{"formula": "CoNi2Sb", "sg": "P4/mmm", "case": "neutral C interstitial, 32-atom cell", "xc": "DFT (r2SCAN)", "largest shift of a host atom [Å]": 0.062}
{"formula": "SnPdAuAg", "sg": "P3m1, trigonal", "case": "(11-20)-oriented surface, slab thickness = 6.2 Å", "xc": "DFT (PBEsol)", "surface energy [J/m2]": 0.83}
{"formula": "W5Nb2Ta2", "sg": "Immm, orthorhombic", "xc": "optB88-vdW", "remark": "doubtful: it includes the strain energy of another functional's geometry", "energy of formation [eV/atom]": -0.07}
{"formula": "ZnCdS2", "sg": "Pmm2, orthorhombic", "case": "neutral Zn-on-Cd antisite (site 2 of 2), 24-atom supercell, elemental reference states", "xc": "DFT (r2SCAN)", "defect formation energy [eV]": -0.36}
{"formula": "InP", "case": "(110)-oriented surface, slab thickness = 18.7 Å", "observed": "bulk InP (cubic (-43m), F-43m): band gap = 1.35 eV", "xc": "HSE12s", "computed smallest direct gap [eV]": 1.693}
{"formula": "hexagonal InYO3", "sg": "P63cm, hexagonal", "xc": "optB88-vdW", "remark": "doubtful: it includes the strain energy of another functional's geometry", "energy of formation [eV/atom]": -2.87}
{"formula": "NpCu2Ge2", "sg": "I4/mmm", "observed": "ordered moment = 1.2 μB (ThCr2Si2 type, for Np)", "xc": "EV93", "density of states within about 0.2 eV of the Fermi level [states/eV per atom]": 1.055, "spin polarisation near the Fermi level [%]": 78.19, "largest spin moment on one atom [μB]": 3.768}
{"formula": "Ga2ZnMn", "sg": "P4/mmm, tetragonal", "case": "substitutional Fe impurity at the Mn site, 1/8 substitution", "xc": "BEEF-vdW", "density of states within about 0.4 eV of the Fermi level [states/eV per atom]": 0.366, "spin polarisation near the Fermi level [%]": 10.53, "net spin moment of the cell [μB]": 0.449, "largest spin moment on one atom [μB]": 2.995}
{"formula": "Sn9Cu10Cd2Au3La6", "sg": "C2, monoclinic", "case": "closely spaced dopants", "xc": "DFT (PBEsol)", "remark": "doubtful", "interaction energy of the pair (negative for attraction) [eV]": -0.173}
{"formula": "Ni2SrSi2", "sg": "I4/mmm, tetragonal", "case": "(101)-oriented surface, slab thickness = 7.5 Å", "xc": "hybrid DFT (HSE06)", "work function [eV]": 4.14}
{"formula": "full-Heusler GaMnCo2", "case": "(110)-oriented surface, slab thickness = 8.0 Å", "xc": "DFT (PBEsol)", "work function [eV]": 4.77}
{"formula": "Ga2Ag2Ca", "sg": "I4/mmm, tetragonal", "case": "substitutional Cd impurity at the Ga site, 1/18 substitution", "xc": "hybrid DFT (HSE06)", "density of states within about 0.4 eV of the Fermi level [states/eV per atom]": 0.419}